First-principles data

Calculations on a sheet of InGaS3 in Cmc21 (1 layer) with r2SCAN+D3(BJ) yield a mean distance to the nearest neighbour of 2.329 Å, a height between the outermost atoms of 7.138 Å, a lattice constant a of 3.752 Å and a lattice constant b of 6.165 Å.
Calculations on the (110) surface of YbVO4 in I41/amd (7.4 Å film) with GGA-PBEsol yield a mean distance to the nearest neighbour of 1.794 Å, a distance between the film's outermost nuclei of 6.931 Å and a shortest distance between two atoms of 1.697 Å.
Calculations on Ag2GeSTe2(010) in Cmc21 (7.3-Å-thick slab) with HSE yield a mean distance to the nearest neighbour of 2.466 Å, a distance between the film's outermost nuclei of 4.796 Å and a shortest distance between two atoms of 2.110 Å.
Calculations on Sr6N2OF3(010) in C2/m (11.1-Å-thick slab) with GGA-PBEsol yield a mean distance to the nearest neighbour of 2.446 Å, a distance between the film's outermost nuclei of 9.611 Å and a shortest distance between two atoms of 2.346 Å.